Simulation summary

* half-Heusler TaCoSn in F-43m, Hf on the Ta site, sublattice concentration 1/8: PBEsol (remark: doubtful) net spin moment of the cell 0.482 μB, largest spin moment on one atom 0.045 μB